Computed values

Q: What does r2SCAN give for trigonal ZrHf5C3N3 (space group P3m1, trigonal)?
A: The a-axis length is 3.252 Å and the unit cell dimension c is 15.93 Å.